orthorhombic CrF11Sn2 [#45] was studied in r²SCAN+U, where its electron DOS effective mass equals 3.0 mₑ, its conduction-band effective DOS at room temperature equals 1.3e+20 cm⁻³, its energy separation to the next conduction band of the same spin equals 0.12 eV, its energy of the opposite-spin conduction band minimum above the CBM equals 0.96 eV, its hole effective mass equals 27 mₑ and its density-of-states mass md* for holes equals 11 mₑ. Within r²SCAN+rVV10, triclinic AuBiS2 [#1] is found to have an electron DOS effective mass of 0.69 mₑ, a conduction-band effective DOS at room temperature of 1.4e+19 cm⁻³, a splitting between the lowest and second-lowest conduction bands of 0.88 eV, a hole effective mass of 0.70 mₑ, a density-of-states mass md* for holes of 1.7 mₑ and a VB effective density of states at room temperature of 5.5e+19 cm⁻³. orthorhombic CdF4Ni [#65] was studied in r²SCAN+U, where its electron DOS effective mass equals 0.49 mₑ, its conduction-band effective DOS at room temperature equals 8.6e+18 cm⁻³, its energy separation to the next conduction band of the same spin equals 1.25 eV, its hole effective mass equals 1.9 mₑ, its density-of-states mass md* for holes equals 1.9 mₑ and its VB effective density of states at room temperature equals 6.7e+19 cm⁻³. Na4CaU3N8 [R-3m] was studied in DFT (r2SCAN), where its electron DOS effective mass equals 6.7 mₑ, its conduction-band effective DOS at room temperature equals 4.3e+20 cm⁻³, its splitting between the lowest and second-lowest conduction bands equals 0.17 eV, its hole effective mass equals 1.7 mₑ, its density-of-states mass md* for holes equals 6.5 mₑ and its VB effective density of states at room temperature equals 4.2e+20 cm⁻³. monoclinic Ba2CrS6U [#12] was studied in DFT (r2SCAN), where its electron DOS effective mass equals 5.7 mₑ, its conduction-band effective DOS at room temperature equals 3.5e+20 cm⁻³, its energy separation to the next conduction band of the same spin equals 0.03 eV, its hole effective mass equals 3.4 mₑ, its density-of-states mass md* for holes equals 4.1 mₑ and its VB effective density of states at room temperature equals 2.1e+20 cm⁻³. Ag2RhV2S6 [P-1] was studied in DFT (r2SCAN), where its electron DOS effective mass equals 6.4 mₑ, its conduction-band effective DOS at room temperature equals 4.1e+20 cm⁻³, its energy separation to the next conduction band of the same spin equals 0.04 eV, its hole effective mass equals 7.1 mₑ, its density-of-states mass md* for holes equals 8.6 mₑ and its VB effective density of states at room temperature equals 6.3e+20 cm⁻³. Within DFT (r2SCAN), tetragonal AgAl4GaS8 [#111] is found to have an electron DOS effective mass of 0.67 mₑ, a conduction-band effective DOS at room temperature of 1.4e+19 cm⁻³, a splitting between the lowest and second-lowest conduction bands of 0.11 eV, a hole effective mass of 1.3 mₑ, a density-of-states mass md* for holes of 4.7 mₑ and a VB effective density of states at room temperature of 2.6e+20 cm⁻³. monoclinic Ba2F6OTi [#9] was studied in DFT (r2SCAN), where its electron DOS effective mass equals 25 mₑ, its conduction-band effective DOS at room temperature equals 3.1e+21 cm⁻³, its splitting between the lowest and second-lowest conduction bands equals 0.00 eV, its hole effective mass equals 2.0 mₑ, its density-of-states mass md* for holes equals 9.5 mₑ and its VB effective density of states at room temperature equals 7.3e+20 cm⁻³. orthorhombic Ba2BiS5Sb [#36] was studied in r²SCAN+rVV10, where its electron DOS effective mass equals 0.60 mₑ, its conduction-band effective DOS at room temperature equals 1.2e+19 cm⁻³, its splitting between the lowest and second-lowest conduction bands equals 0.16 eV, its hole effective mass equals 0.74 mₑ, its density-of-states mass md* for holes equals 1.7 mₑ and its VB effective density of states at room temperature equals 5.8e+19 cm⁻³. Within DFT (r2SCAN), cubic RhSnV [#216] is found to have an electron DOS effective mass of 1.1 mₑ, a conduction-band effective DOS at room temperature of 3e+19 cm⁻³, a splitting between the lowest and second-lowest conduction bands of 0.51 eV, a hole effective mass of 1.3 mₑ, a density-of-states mass md* for holes of 7.1 mₑ and a VB effective density of states at room temperature of 4.7e+20 cm⁻³. rhombohedral magnesium telluride (MgTe) [#166] was studied in r²SCAN+rVV10, where its electron DOS effective mass equals 0.92 mₑ, its conduction-band effective DOS at room temperature equals 2.2e+19 cm⁻³, its splitting between the lowest and second-lowest conduction bands equals 1.01 eV, its hole effective mass equals 0.62 mₑ, its density-of-states mass md* for holes equals 1.1 mₑ and its VB effective density of states at room temperature equals 2.7e+19 cm⁻³. Within DFT (r2SCAN), cubic B6Be4O12S [#217] is found to have an electron DOS effective mass of 1.5 mₑ, a conduction-band effective DOS at room temperature of 4.6e+19 cm⁻³, a splitting between the lowest and second-lowest conduction bands of 0.15 eV, a hole effective mass of 3.7 mₑ, a density-of-states mass md* for holes of 19 mₑ and a VB effective density of states at room temperature of 2e+21 cm⁻³. monoclinic Na3O6Rh2Tl [#12] was studied in DFT (r2SCAN), where its electron DOS effective mass equals 0.53 mₑ, its conduction-band effective DOS at room temperature equals 9.7e+18 cm⁻³, its splitting between the lowest and second-lowest conduction bands equals 0.74 eV, its hole effective mass equals 3.7 mₑ, its density-of-states mass md* for holes equals 6.8 mₑ and its VB effective density of states at room temperature equals 4.4e+20 cm⁻³. tetragonal BaC8N8Pt2Rb2 [#123] was studied in DFT (r2SCAN), where its electron DOS effective mass equals 0.64 mₑ, its conduction-band effective DOS at room temperature equals 1.3e+19 cm⁻³, its splitting between the lowest and second-lowest conduction bands equals 2.54 eV, its hole effective mass equals 0.78 mₑ, its density-of-states mass md* for holes equals 5.3 mₑ and its VB effective density of states at room temperature equals 3e+20 cm⁻³. monoclinic Ba5S6Sr [#12] was studied in r²SCAN+rVV10, where its electron DOS effective mass equals 1.1 mₑ, its conduction-band effective DOS at room temperature equals 2.8e+19 cm⁻³, its splitting between the lowest and second-lowest conduction bands equals 0.56 eV, its hole effective mass equals 0.90 mₑ, its density-of-states mass md* for holes equals 2.7 mₑ and its VB effective density of states at room temperature equals 1.1e+20 cm⁻³. Within r²SCAN+rVV10, orthorhombic Cl5GeK2Li [#36] is found to have an electron DOS effective mass of 3.6 mₑ, a conduction-band effective DOS at room temperature of 1.7e+20 cm⁻³, a splitting between the lowest and second-lowest conduction bands of 0.05 eV, a hole effective mass of 2.3 mₑ, a density-of-states mass md* for holes of 3.7 mₑ and a VB effective density of states at room temperature of 1.8e+20 cm⁻³. monoclinic AmF7Ge [#4] was studied in DFT (r2SCAN), where its electron DOS effective mass equals 13 mₑ, its conduction-band effective DOS at room temperature equals 1.1e+21 cm⁻³, its energy separation to the next conduction band of the same spin equals 0.00 eV, its energy of the opposite-spin conduction band minimum above the CBM equals 2.57 eV, its density-of-states mass md* for holes equals 20 mₑ and its VB effective density of states at room temperature equals 2.3e+21 cm⁻³. BiMnPaO6 [P312] was studied in r²SCAN+U, where its electron DOS effective mass equals 8.4 mₑ, its conduction-band effective DOS at room temperature equals 6.1e+20 cm⁻³, its energy separation to the next conduction band of the same spin equals 0.00 eV, its hole effective mass equals 1.5 mₑ, its density-of-states mass md* for holes equals 1.4 mₑ and its VB effective density of states at room temperature equals 4.2e+19 cm⁻³. tetragonal BaCs2F8Np [#119] was studied in DFT (r2SCAN), where its electron DOS effective mass equals 37 mₑ, its conduction-band effective DOS at room temperature equals 5.6e+21 cm⁻³, its energy separation to the next conduction band of the same spin equals 0.00 eV, its energy of the opposite-spin conduction band minimum above the CBM equals 0.99 eV, its density-of-states mass md* for holes equals 36 mₑ and its VB effective density of states at room temperature equals 5.4e+21 cm⁻³. Within r²SCAN+U, monoclinic Fe2O7Si2 [#14] is found to have an electron DOS effective mass of 27 mₑ, a conduction-band effective DOS at room temperature of 3.5e+21 cm⁻³, an energy separation to the next conduction band of the same spin of 0.00 eV, a hole effective mass of 16 mₑ, a density-of-states mass md* for holes of 9.2 mₑ and a VB effective density of states at room temperature of 7e+20 cm⁻³. Within DFT (r2SCAN), tetragonal Ba3Fe2O5Te [#123] is found to have an electron DOS effective mass of 19 mₑ, a conduction-band effective DOS at room temperature of 2.1e+21 cm⁻³, an energy separation to the next conduction band of the same spin of 0.00 eV, a hole effective mass of 0.73 mₑ, a density-of-states mass md* for holes of 8.5 mₑ and a VB effective density of states at room temperature of 6.2e+20 cm⁻³. Within DFT (r2SCAN), orthorhombic Cu3O4Sr [#65] is found to have an electron DOS effective mass of 5.6 mₑ, a conduction-band effective DOS at room temperature of 3.3e+20 cm⁻³, an energy separation to the next conduction band of the same spin of 0.00 eV, a hole effective mass of 1.0 mₑ, a density-of-states mass md* for holes of 3.9 mₑ and a VB effective density of states at room temperature of 1.9e+20 cm⁻³. Within r²SCAN+rVV10, triclinic AsAuBr6Tl2 [#1] is found to have an electron DOS effective mass of 0.51 mₑ, a conduction-band effective DOS at room temperature of 9.2e+18 cm⁻³, a splitting between the lowest and second-lowest conduction bands of 1.00 eV, a hole effective mass of 0.99 mₑ, a density-of-states mass md* for holes of 2.0 mₑ and a VB effective density of states at room temperature of 7.1e+19 cm⁻³. Within DFT (r2SCAN), orthorhombic Ca2N3Ta [#64] is found to have an electron DOS effective mass of 0.58 mₑ, a conduction-band effective DOS at room temperature of 1.1e+19 cm⁻³, a splitting between the lowest and second-lowest conduction bands of 0.46 eV, a hole effective mass of 0.85 mₑ, a density-of-states mass md* for holes of 1.8 mₑ and a VB effective density of states at room temperature of 6.1e+19 cm⁻³. Within DFT (r2SCAN), NaIrAsO6 [P-31c] is found to have an electron DOS effective mass of 3.1 mₑ, a conduction-band effective DOS at room temperature of 1.4e+20 cm⁻³, an energy separation to the next conduction band of the same spin of 0.00 eV, a hole effective mass of 5.4 mₑ, a density-of-states mass md* for holes of 8.5 mₑ and a VB effective density of states at room temperature of 6.2e+20 cm⁻³. rhombohedral Cl6MnPb [#166] was studied in r²SCAN+U+rVV10, where its electron DOS effective mass equals 3.8 mₑ, its conduction-band effective DOS at room temperature equals 1.9e+20 cm⁻³, its energy separation to the next conduction band of the same spin equals 0.00 eV, its hole effective mass equals 1.9 mₑ, its density-of-states mass md* for holes equals 2.0 mₑ and its VB effective density of states at room temperature equals 7e+19 cm⁻³. Within r²SCAN+U, triclinic K2FeMo2O8·2H2O [#2] is found to have an electron DOS effective mass of 9.0 mₑ, a conduction-band effective DOS at room temperature of 6.8e+20 cm⁻³, an energy separation to the next conduction band of the same spin of 0.00 eV, an energy of the opposite-spin conduction band minimum above the CBM of 0.00 eV, a density-of-states mass md* for holes of 18 mₑ and a VB effective density of states at room temperature of 2e+21 cm⁻³. Within DFT (r2SCAN), cubic MnS4Zn3 [#215] is found to have an electron DOS effective mass of 0.27 mₑ, a conduction-band effective DOS at room temperature of 3.5e+18 cm⁻³, an energy separation to the next conduction band of the same spin of 0.15 eV, a hole effective mass of 0.88 mₑ, a density-of-states mass md* for holes of 3.3 mₑ and a VB effective density of states at room temperature of 1.5e+20 cm⁻³. Within DFT (r2SCAN), trigonal Ga5HfO14Y3 [#150] is found to have an electron DOS effective mass of 0.41 mₑ, a conduction-band effective DOS at room temperature of 6.6e+18 cm⁻³, a splitting between the lowest and second-lowest conduction bands of 1.43 eV, a hole effective mass of 4.5 mₑ, a density-of-states mass md* for holes of 11 mₑ and a VB effective density of states at room temperature of 9.3e+20 cm⁻³. monoclinic C5H5N5 [#14] was studied in r²SCAN+rVV10, where its electron DOS effective mass equals 5.3 mₑ, its conduction-band effective DOS at room temperature equals 3e+20 cm⁻³, its splitting between the lowest and second-lowest conduction bands equals 0.00 eV, its hole effective mass equals 5.1 mₑ, its density-of-states mass md* for holes equals 5.2 mₑ and its VB effective density of states at room temperature equals 3e+20 cm⁻³. Within r²SCAN+rVV10, orthorhombic P2S7Zr [#70] is found to have an electron DOS effective mass of 5.4 mₑ, a conduction-band effective DOS at room temperature of 3.1e+20 cm⁻³, a splitting between the lowest and second-lowest conduction bands of 0.00 eV, a hole effective mass of 2.3 mₑ, a density-of-states mass md* for holes of 4.7 mₑ and a VB effective density of states at room temperature of 2.6e+20 cm⁻³. triclinic C5H11N13O7 [#2] was studied in r²SCAN+rVV10, where its electron DOS effective mass equals 8.7 mₑ, its conduction-band effective DOS at room temperature equals 6.4e+20 cm⁻³, its splitting between the lowest and second-lowest conduction bands equals 0.00 eV, its hole effective mass equals 10 mₑ, its density-of-states mass md* for holes equals 7.7 mₑ and its VB effective density of states at room temperature equals 5.4e+20 cm⁻³.